Formula & Symmetry & System & Functional & Remark & Result \\
\hline
aluminum nitride AlN & - & substitutional lithium on the aluminum site neighboring substitutional boron on the aluminum site, charge 0, spin 1, about C1 symmetry, nucleus: B with 4 N at 1.61 to 1.66 Å, part of the defect, 1.61 Å from the atom with the most spin & HSE06 & in a test radical the isotropic part was over 25% off the all-electron value & isotropic ¹¹B hyperfine coupling a -11.4 MHz; axial ¹¹B hyperfine coupling b (A∥ = a + 2b) 1.19 MHz \\
α-Al2O3 & R-3c & La on Al's site next to Si on Al's site, charge 0, spin 1/2, about C1 symmetry, nucleus: O with 1 Si at 1.71 Å, 2 Al at 1.83 to 1.93 Å and 1 La at 2.55 Å, 1.71 Å from the atom with the most spin & PBEsol on HSE06 geometries & this charge is never the stable one; the sign means little, as η is near 1 & quadrupole coupling eQVzz/h of ¹⁷O -3.40 MHz \\
Te-doped 2H-WSe2 (P63/mmc) with 1% of Se sites substituted (3.2×10²⁰ cm⁻³) & - & bulk layered material, ordered neutral dopants, lattice constants fixed at pristine r2SCAN+rVV10 values, SOC neglected & r2SCAN on r2SCAN+rVV10 geometries & not checked against measurements & shift of the valence band edge on doping (aligned at the host's cores) 0.000 eV; spectral weight kept by the valence band edge 100 %; share of the valence band edge on Te 0.3 %; shift of the conduction band edge on doping (aligned at the host's cores) -0.007 eV; spectral weight kept by the conduction band edge 99 %; share of the conduction band edge on Te 0.5 % \\
a-In–Ga–Zn–O with cation ratio In:Ga:Zn = 1:1:4 & - & O atom (neighbours Zn at 1.92 Å (which has 4 O), Zn at 2.04 Å (4 O), Ga at 2.08 Å (4 O), In at 2.12 Å (5 O); 2.49 Å from the defect) at an O vacancy (charge 0; the missing O was bonded to 2 Ga and 2 Zn; nearest metals Ga at 1.5 Å, Ga at 1.6 Å, Zn at 2.5 Å, Zn at 2.8 Å and Zn at 3.3 Å), convolved with a 1 eV broadening function, energies calibrated on the observed peak of ZnO & r2SCAN with half a core hole & not checked against measurements; a learned potential made the glass; includes a lasting rearrangement of the glass & peak cross-section of the O K-edge absorption (1st of 3 peaks) 0.95 Mb; peak cross-section of the O K-edge absorption (2nd of 3 peaks) 1.04 Mb; peak cross-section of the O K-edge absorption (3rd of 3 peaks) 0.81 Mb \\
fluorinated monoclinic HfO2(001), with 7.6 bridging F per nm² & - & surface Hf atom (bonded to 4 O and 2 F, and to F of the adsorbate; 1.1 Å below the adsorbate-free surface's top heavy atom; one of 2 alike) beside reacted SiF4 (split into F3Si (on Hf and O) and F (on Hf)), coverage 0.95 per nm² & HSE06 ΔSCF on r2SCAN+rVV10 geometries & its lab check passed, but had no case like this; one of several forms of this termination; the surface is metastable, as it has a lower form; other products may be lower; less sure for a transition metal in a compound & core-level Hf 4f7/2 binding-energy shift (relative to the substrate's own line) 0.27 eV \\
adsorbed H2O on Ru(10-15) bearing 1.2 preadsorbed 2,3-dimethylbutadiene (dmbd) molecules per nm² & - & 1.69 nm² cell, dmbd: 2,3-dimethylbutadiene & r2SCAN+rVV10//rev-vdW-DF2 & the same calculation in rev-vdW-DF2 missed its lab check on clean surfaces; the clean surface's cell may differ in width & change in adsorption energy from the clean surface (positive if weaker) 0.04 eV \\
interstitial O in amorphous Ga-Zn-O with an Ga/Zn atomic ratio of 1/2 & - & site-averaged & HSE06 + transition-state theory with r2SCAN prefactors & a learned potential made the glass; not checked against measurements; it may sooner change its charge at some sites; a lower hop is often missed & log10 of the lowest-barrier hop's rate per second (charge -2, the spare oxide ion moves on, at 100 °C) 1.9; log10 of the lowest-barrier hop's rate per second (charge -2, the spare oxide ion moves on, at 250 °C) 5.1; log10 of the lowest-barrier hop's rate per second (charge -2, the spare oxide ion moves on, at 400 °C) 6.8 \\
hafnium zirconium oxide HfZrO4 & No. 7 & oxygen vacancy neighboring substitutional tantalum on the hafnium site, polar orthorhombic phase, Hf and Zr in alternate (001) planes, charge +3, on the O site with 2 Hf at 2.13 to 2.25 Å and 2 Zr at 2.13 to 2.26 Å, atom: Zr with 6 O at 2.02 to 2.24 Å, 2.3 Å from the defect & HSE06 ΔSCF on r2SCAN geometries & such values missed their lab check, which had only other elements & core-level Zr 3d binding-energy shift (relative to the perfect crystal) 0.46 eV \\
I in place of one Ni atom 4.3 Å below the Al-terminated NiAl(100) surface & - & - & r2SCAN+rVV10 on rescaled rev-vdW-DF2 geometries & the same calculation in rev-vdW-DF2 missed its lab check on pure metals; the clean slab may be magnetic & substitution energy (I taken from gaseous HI minus ½ H2, Ni returned to ferromagnetic solid Ni) 6.54 eV \\
reaction SiN(CH3)2* → N(CH3)2* + Si* on Sc/Si-terminated ScSi(010) (axes c < a < b) & - & - & harmonic transition-state theory on rev-vdW-DF2 & this method missed its lab check on barriers & log10 of the forward rate constant in s⁻¹ (200 °C) 9.6; log10 of the forward rate constant in s⁻¹ (300 °C) 10.2; log10 of the forward rate constant in s⁻¹ (400 °C) 10.7; log10 of the backward rate constant in s⁻¹ (300 °C, per site at unit coverages) 5.9 \\
amorphous In-Ga-O with In:Ga = 3:1 & - & O atom (bonded to 3 In and 1 Ga at 2.07 to 2.51 Å), quenched structure 8, no defects & LAK on r2SCAN geometries & such values missed their lab check; a learned potential made the glass & quadrupole coupling C_Q of ¹⁷O 2.59 MHz \\
FE HfO2(001) (Pca2_1) between Co-terminated CoSi2(001) plates with no voltage across them & - & 8 cation layers thick, fluorite-type CoSi2 strained to match the film, abrupt interfaces, single domain, polarization relative to cubic fluorite & r2SCAN+rVV10 & the same calculation in HSE06 missed its lab check; the electrode is strained by up to 5.6% & hole barrier (interface that the polarization points toward) 1.61 eV \\
c-BN & - & hydrogen in an interstitial position neighboring a boron vacancy, charge 0, spin 1, about C3v symmetry, nucleus: H with 1 N at 1.02 Å, part of the defect, 2.02 Å from the atom with the most spin & HSE06 & - & isotropic ¹H hyperfine coupling a 1.56 MHz; axial ¹H hyperfine coupling b (A∥ = a + 2b) 0.02 MHz; net spin on the atom (in its Voronoi cell) 0.028 electrons; net p spin on the atom (in its PAW sphere) -0.001 electrons \\
hydroxylated α-cristobalite SiO2(101) (single silanols, 4.9 OH/nm²) & - & band of the torsion of OH bonded to Si (one mode per cell) at the reacting site after the step O-SiMe3* + SiH(NMe2)3 → O-SiH(NMe2)2* + SiMe3(NMe2) (earlier: SiMe3(NMe2) binds at O-H and loses NMe2 as HNMe2), in-plane cell area of 1.6 nm² & rev-vdW-DF2 & such values missed their lab check in r2SCAN+rVV10; the product may have lower forms & harmonic wavenumber 1005 cm-1 \\
a shorted capacitor of tetragonal (P4mm) PbTiO3 (001) between Rh(001) electrodes & - & 16 cation planes thick, ending in TiO2 below and PbO above, fcc Rh strained to fit the film, abrupt single-domain model, polarized toward the top interface & LDA on r2SCAN+rVV10 geometries & the same calculation in HSE06 missed its lab check & electron barrier (interface that the polarization points away from) 0.65 eV; electron barrier (interface that the polarization points toward) 0.66 eV; hole barrier (interface that the polarization points away from) 0.98 eV; hole barrier (interface that the polarization points toward) 0.98 eV \\
the reaction CH3NH* → CH2NH* + H* on Al/Cu-terminated θ-CuAl2(101) & - & - & RPBE//rev-vdW-DF2 & not checked against measurements & reaction energy (each species adsorbed separately) 0.71 eV \\